With r2SCAN+rVV10, we obtain for a shorted capacitor of polar (Pca21) ZrO2 (001) between Si-ended NiSi2(001) electrodes (8 cation planes thick, fluorite-type NiSi2 strained to fit the film, abrupt single-domain model, polarization counted from cubic fluorite, at the interface that the polarization points toward) (remark: not checked against measurements; the electrode is strained by up to 5.8%; an electrode reconstructed) an areal density of contacts from the film's O to the electrode's Si of 7.5 per nm², a shortest length of contacts from the film's O to the electrode's Si of 1.72 Å, a mean length of contacts from the film's O to the electrode's Si of 1.72 Å, an areal density of contacts from the film's Zr to the electrode's Si of 30.0 per nm², a shortest length of contacts from the film's Zr to the electrode's Si of 2.81 Å and a mean length of contacts from the film's Zr to the electrode's Si of 2.93 Å.